crystal	case	theory	result
Sb–Ba pair (neutral atoms, isolated)	lowest electronic state found, spin-unrestricted	scalar-relativistic r2SCAN	⟨S²⟩ at 2.4 Å 0.76; ⟨S²⟩ at 2.6 Å 0.76
Ga–Pb pair (neutral atoms, isolated)	lowest electronic state found, spin-unrestricted	scalar-relativistic r2SCAN	⟨S²⟩ at 0.8 Å 0.75; ⟨S²⟩ at 0.9 Å 0.75; ⟨S²⟩ at 1 Å 0.76; ⟨S²⟩ at 1.1 Å 0.76; ⟨S²⟩ at 1.2 Å 0.76; ⟨S²⟩ at 1.3 Å 0.76
Sc–Pb pair (neutral atoms, isolated)	lowest electronic state found, spin-unrestricted	scalar-relativistic r2SCAN	⟨S²⟩ at 0.3 Å 0.75; ⟨S²⟩ at 0.35 Å 0.76; ⟨S²⟩ at 0.4 Å 0.76; ⟨S²⟩ at 0.45 Å 3.76; ⟨S²⟩ at 0.5 Å 0.76; ⟨S²⟩ at 0.6 Å 0.77
Si–Zr pair (neutral atoms, isolated)	lowest electronic state found, spin-unrestricted	scalar-relativistic r2SCAN	⟨S²⟩ at 0.2 Å 0.00; ⟨S²⟩ at 0.25 Å 0.00; ⟨S²⟩ at 0.3 Å 0.00; ⟨S²⟩ at 0.35 Å 0.00; ⟨S²⟩ at 0.4 Å 0.00; ⟨S²⟩ at 0.45 Å 0.00
an isolated pair of neutral H and La atoms	lowest electronic state found, spin-unrestricted	scalar-relativistic r2SCAN	⟨S²⟩ at 0.05 Å 2.59; ⟨S²⟩ at 0.07 Å 2.56; ⟨S²⟩ at 0.1 Å 2.45; ⟨S²⟩ at 0.125 Å 2.44; ⟨S²⟩ at 0.15 Å 0.00; ⟨S²⟩ at 0.2 Å 0.00
Ne–Br pair (neutral atoms, isolated)	lowest electronic state found, spin-unrestricted	scalar-relativistic r2SCAN	⟨S²⟩ at 0.15 Å 3.75; ⟨S²⟩ at 0.2 Å 3.75; ⟨S²⟩ at 0.25 Å 0.75; ⟨S²⟩ at 0.3 Å 0.75; ⟨S²⟩ at 0.35 Å 0.76; ⟨S²⟩ at 0.4 Å 0.76
Co–Pt pair (neutral atoms, isolated)	lowest electronic state found, spin-unrestricted	scalar-relativistic r2SCAN	⟨S²⟩ at 0.8 Å 3.76; ⟨S²⟩ at 0.9 Å 3.76; ⟨S²⟩ at 1 Å 3.75; ⟨S²⟩ at 1.1 Å 3.75; ⟨S²⟩ at 1.2 Å 3.75; ⟨S²⟩ at 1.3 Å 3.76
an isolated pair of neutral O and Cl atoms	lowest electronic state found, spin-unrestricted	scalar-relativistic r2SCAN	⟨S²⟩ at 0.35 Å 0.75; ⟨S²⟩ at 0.4 Å 0.75; ⟨S²⟩ at 0.45 Å 0.75; ⟨S²⟩ at 0.5 Å 0.75; ⟨S²⟩ at 0.6 Å 0.76; ⟨S²⟩ at 0.7 Å 0.76
Cr–Mn pair (neutral atoms, isolated)	lowest electronic state found, spin-unrestricted	scalar-relativistic r2SCAN	⟨S²⟩ at 0.5 Å 0.77; ⟨S²⟩ at 0.6 Å 0.76; ⟨S²⟩ at 0.7 Å 0.76; ⟨S²⟩ at 0.8 Å 0.76; ⟨S²⟩ at 0.9 Å 0.76; ⟨S²⟩ at 1 Å 0.76
an isolated pair of neutral Mg and Os atoms	lowest electronic state found, spin-unrestricted	scalar-relativistic r2SCAN	⟨S²⟩ at 0.6 Å 0.00; ⟨S²⟩ at 0.7 Å 1.83; ⟨S²⟩ at 0.8 Å 1.72; ⟨S²⟩ at 0.9 Å 0.57; ⟨S²⟩ at 1 Å 0.00; ⟨S²⟩ at 1.1 Å 0.00
an isolated pair of neutral Br and Sb atoms	lowest electronic state found, spin-unrestricted	scalar-relativistic r2SCAN	⟨S²⟩ at 0.3 Å 2.02; ⟨S²⟩ at 0.35 Å 2.02; ⟨S²⟩ at 0.4 Å 2.00; ⟨S²⟩ at 0.45 Å 6.01; ⟨S²⟩ at 0.5 Å 6.01; ⟨S²⟩ at 0.6 Å 6.01
Al–Br pair (neutral atoms, isolated)	lowest electronic state found, spin-unrestricted	scalar-relativistic r2SCAN	⟨S²⟩ at 0.2 Å 2.00; ⟨S²⟩ at 0.25 Å 2.00; ⟨S²⟩ at 0.3 Å 6.00; ⟨S²⟩ at 0.35 Å 2.08; ⟨S²⟩ at 0.4 Å 2.02; ⟨S²⟩ at 0.45 Å 1.00